crystal  space group  case  functional  remark  result
K₂PbSi₃O₉  P6₃/m  neutral O vacancy, at the O-rich extreme  r²SCAN  -  formation energy 4.17 eV
Ti₂Ni₄Pd₅Al intermetallic  P4/mmm  (001) surface plane, non-spin-polarized  r²SCAN  -  surface energy 2.02 J/m2
rock-salt SrO  Fm-3m  (100) surface  r2SCAN+rVV10  -  surface energy 0.76 J/m2
BiSc(BO₃)₂  R3̄  -  r²SCAN  -  net magnetic moment 0.00 μB/atom
W₇Re₂B₄C₇  P6̄m2  -  r²SCAN  -  bulk modulus 390 GPa
Rb₄Nb₄SbO₆(B₂O₅)₃(BO₃)  P1  -  r²SCAN  -  net magnetic moment 0.00 μB/atom
yttrium metaborate (YB₃O₆)  Pbcn  -  r2SCAN+rVV10  -  bulk modulus 124 GPa
AgAu₃Sc₄O₈ (silver gold scandium oxide)  R3̄m  (101̄1) surface plane  r²SCAN  -  surface energy 0.86 J/m2
Tm₂Ru₂Sn intermetallic  C2/c  -  r²SCAN  4f moments left out  net magnetic moment 0.00 μB/atom
AgCu2PSe4  I-4  -  HSE06+D3  -  computed least direct gap 1.27 eV; computed band gap with spin-orbit coupling 1.19 eV; density 5.71 g/cm³; energy above competing phases 42 meV/atom
Li₃AlP₂ (lithium aluminum phosphide)  Cmce  (110) surface plane  r2SCAN+rVV10  -  surface energy 0.88 J/m2
InGaO₂ (indium gallium oxide)  R3̄m  (0001) surface plane  r²SCAN  -  work function 4.01 eV